Formula; Space group; Method; Remark; Alloy formation enthalpy from the I-4 parent compounds HgZnSnS4 and HgZnSnSe4 [meV atom⁻¹]
HgS2Se2SnZn; No. 5; PBE+D3; doubtful: it includes the strain energy of another functional's geometry; -35.78